First-principles data

According to r2SCAN meta-GGA, a (100)-oriented surface of Nb₂SnBaO₈ (C2/m, #12) (film 13.5 angstroms in thickness) has an E_vac − E_VBM of 6.15 eV. According to r2SCAN+rVV10, a (010)-oriented surface of LaBaNO (Pca2₁, #29) (film 8.6 angstroms in thickness) has an E_vac − E_VBM of 1.67 eV.